Computed values

[DFT-PBEsol] tetragonal TaVN2 (P4/mmm): magnetization M = 0.15 Bohr magnetons per atom
[r2SCAN+rVV10] trigonal ScVBr6 (P-31m), +2% uniaxial strain along [1-100]: magnetization M = 0.25 Bohr magnetons per atom